HfZr2S3Se3 [R3] by HSE06+D3(BJ) -> onset energy of strong light absorption (abs. coeff. 10/μm) 2.270 eV, reflectivity at 589 nm 35.62 %, refractive index at 589 nm 3.952, optical extinction coefficient at a wavelength of 589 nm 0.176, refractive index at 193 nm 2.537, optical extinction coefficient at a wavelength of 193 nm 1.905
Sc2Zn5Cd [Amm2] by MACE-MPA-0 (machine-learned potential) -> incompressibility 66 GPa